DFT results

crystal, symmetry, theory, DOS within ~0.4 eV of EF [states/eV per atom], spin polarization around the Fermi energy [%], maximum atom-resolved spin moment [μB]
Sc3Ir2Co, P-3m1, r2SCAN, 0.335, 7.61, 1.361